First-principles data

Q: What does HSE06 on r²SCAN+rVV10 geometries give for rutile-type TiO₂ with 1 Zr substituted for Ti per 8 formula units (Cm-symmetry film with +2% equibiaxial strain in the (110) plane) (remark: not checked against measurements; for one orientation of the dopants; its symmetry isn't settled)?
A: The calculated electronic band gap is 3.59 eV.

Q: What does HSE06 on r²SCAN+rVV10 geometries give for polar Pca2₁ HfO₂ with cation-site fractions of 12.5% Ga and 12.5% Nb (zero stress, single Hf₂₄Ga₄Nb₄O₆₄ SQS, lowest-energy unconstrained switching path found, 32 f.u. reversed) (remark: the saddle is unconfirmed)?
A: The calculated electronic band gap (at the transition state) is 4.83 eV.

Q: What does HSE06 on r²SCAN+rVV10 geometries give for monoclinic HfO₂ (P21/c) alloyed with Sn at 6.25% of the metal sites (in-plane lattice fixed to the polar phase's (001) plane at -2% biaxial strain, most stable orientation of this phase, one Hf₃₀Sn₂O₆₄ special quasirandom structure) (remark: not checked against measurements)?
A: The calculated electronic band gap (counting any defect levels) is 5.58 eV.

Q: What does GGA-PBEsol give for polar Pca2₁ Hf₀.₅Zr₀.₅O₂ containing Tb on 12.5% of cation sites together with compensating O-site vacancies on 3.12% of O sites (unstressed, disorder represented by a single Hf₁₄Zr₁₄Tb₄O₆₂ quasirandom cell) (remark: not checked against measurements; 4f levels left out)?
A: The calculated electronic band gap (counting any defect levels) is 3.73 eV.

Task: estimate the r²SCAN+rVV10 result for P21/c Hf₀.₅Zr₀.₅O₂ with 3.12% of the cations replaced by Ba, charge-balanced by O vacancies at 1.56% site concentration (unstressed, disorder represented by a single Zr₁₆Hf₁₅BaO₆₃ quasirandom cell) (remark: not checked against measurements).
Answer: calculated electronic band gap (counting any defect levels) 4.28 eV

Q: What does HSE06 on r²SCAN+rVV10 geometries give for antipolar o-Hf₀.₅Zr₀.₅O₂ (Pbca) (in-plane lattice fixed to the polar phase's (111) plane at +3% biaxial strain, most stable orientation of this phase, one Hf₁₆Zr₁₆O₆₄ special quasirandom structure) (remark: not checked against measurements)?
A: The calculated electronic band gap is 5.42 eV.

Q: What does HSE06 on r²SCAN+rVV10 geometries give for tetragonal (P42/nmc) ZrO2 with La on 6.25% of the cation sites and compensating vacancies on 1.56% of the O sites (clamped to the polar phase's (111) plane at +1% biaxial strain, in its own lowest orientation, one quasi-random Zr30La2O63 cell) (remark: not checked against measurements)?
A: The calculated electronic band gap (counting any defect levels) is 5.55 eV.

Q: What does DD-PBE0 on r²SCAN+rVV10 geometries give for rutile-type TiO₂ with 2 Ge substituted for Ti per 8 formula units (single SQS, zero stress, space group Cm) (remark: not checked against measurements)?
A: The calculated electronic band gap is 3.03 eV.

Task: estimate the HSE06 on r²SCAN+rVV10 geometries result for wurtzite AlN containing 45.8 at.% scandium relative to total cations (unstressed, disorder represented by a single Al₂₆Sc₂₂N₄₈ quasirandom cell) (remark: this method missed its lab check).
Answer: calculated electronic band gap (counting any defect levels) 4.07 eV

Q: What does G0W0@PBEsol on r²SCAN+rVV10 geometries give for RP Sr₂TiO₄ ((001) film clamped to the lattice of SrMoO3, space group Fmm2) (remark: not checked against measurements)?
A: The calculated electronic band gap is 4.11 eV.

Q: What does HSE06 on r²SCAN+rVV10 geometries give for tetragonal (P42/nmc) Hf0.5Zr0.5O2 with uncompensated vacancies on 1.56% of the O sites (clamped to the polar phase's (111) plane at -2% biaxial strain, in its own lowest orientation, one quasi-random Hf16Zr16O63 cell) (remark: not checked against measurements; the tetragonal cell is distorted, and is tetragonal only on average)?
A: The calculated electronic band gap (counting any defect levels) is 2.26 eV.

Task: estimate the HSE06 on r²SCAN+rVV10 geometries result for Si:HfO₂, tetragonal P42/nmc, 3.12% cation-site substitution with 1.56% O-site vacancies that are not charge-compensated (unstressed, disorder represented by a single Hf₃₁SiO₆₃ quasirandom cell) (remark: not checked against measurements).
Answer: calculated electronic band gap (counting any defect levels) 2.49 eV

Q: What does DD-PBE0 on r²SCAN+rVV10 geometries give for orthorhombic CaTiO₃?
A: The calculated electronic band gap is 3.86 eV.
Experimentally, it has a band gap of 3.4 eV (n-type).

Q: What does HSE06 on r²SCAN+rVV10 geometries give for AlN in the NaCl (B1) structure containing 25% magnesium and 25% zirconium on the metal sites (unstressed, disorder represented by a single Al₂₄Mg₁₂Zr₁₂N₄₈ quasirandom cell) (remark: this method missed its lab check)?
A: The calculated electronic band gap (counting any defect levels) is 2.38 eV.

Task: estimate the GGA-PBEsol result for P21/c Hf₀.₅Zr₀.₅O₂ with 6.25% of the cations replaced by Ga, charge-balanced by O vacancies at 1.56% site concentration (in-plane lattice fixed to the polar phase's (001) plane at -1% biaxial strain, most stable orientation of this phase, one Hf₁₅Zr₁₅Ga₂O₆₃ special quasirandom structure) (remark: not checked against measurements).
Answer: calculated electronic band gap (counting any defect levels) 3.72 eV

Q: What does HSE06 on r²SCAN+rVV10 geometries give for wurtzite Al₀.₈₃Sc₀.₁₇N containing 16.7 at.% lanthanum relative to total cations (unstressed, disorder represented by a single Al₃₂Sc₈La₈N₄₈ quasirandom cell) (remark: this method missed its lab check)?
A: The calculated electronic band gap (counting any defect levels) is 3.31 eV.

Q: What does HSE06 on r²SCAN+rVV10 geometries give for zinc and molybdenum co-doped zinc blende GaN, 6.25 at.% Zn and 2.08 at.% Mo on the cation sublattice (unstressed, disorder represented by a single Ga₄₄Zn₃MoN₄₈ quasirandom cell) (remark: this method missed its lab check)?
A: The calculated electronic band gap (counting any defect levels) is 2.20 eV.

Q: What does DD-PBE0 on r²SCAN+rVV10 geometries give for the 8-formula-unit BaTiO₃ perovskite supercell with 2 Sn substituted for Ti (single SQS, zero stress, space group Cm) (remark: not checked against measurements)?
A: The calculated electronic band gap is 4.22 eV.

Task: estimate the DD-PBE0 on r²SCAN+rVV10 geometries result for the rutile modification of TiO₂ ((100) film strained 50% of the way to the lattice of WO2, space group Pnnm) (remark: not checked against measurements; its symmetry isn't settled).
Answer: calculated electronic band gap 3.15 eV

Q: What does HSE06 on r²SCAN+rVV10 geometries give for cubic zinc-blende Al₀.₆₇Sc₀.₃₃N with 4.17% of the cations substituted by La (unstressed, disorder represented by a single Al₃₀Sc₁₆La₂N₄₈ quasirandom cell) (remark: this method missed its lab check)?
A: The calculated electronic band gap (counting any defect levels) is 3.54 eV.

Q: What does LDA give for a rutile TiO₂/SiO₂ (001) superlattice (P21/c phase, 2/1 cation-layer periodicity, no external stress) (remark: not checked against measurements)?
A: The calculated electronic band gap is 1.36 eV.

Task: estimate the HSE result for ZrO₂ with the monoclinic P21/c structure and dual cation substitution by Sc (6.25%) and Mo (3.12%) (unstressed, disorder represented by a single Zr₂₉Sc₂MoO₆₄ quasirandom cell) (remark: not checked against measurements).
Answer: calculated electronic band gap (counting any defect levels) 3.31 eV

Q: What does HSE06 on r²SCAN+rVV10 geometries give for polar o-Hf₀.₅Zr₀.₅O₂ with 6.25% of the cations replaced by Si ((111) film, -2% biaxial strain, one Hf₁₅Zr₁₅Si₂O₆₄ SQS) (remark: not checked against measurements)?
A: The calculated electronic band gap (counting any defect levels) is 5.72 eV.

Q: What does HSE give for wurtzite GaN with In on 4.17% of the cation sites (stress-free, one quasi-random Ga46In2N48 cell) (remark: this method missed its lab check)?
A: The calculated electronic band gap (counting any defect levels) is 3.06 eV.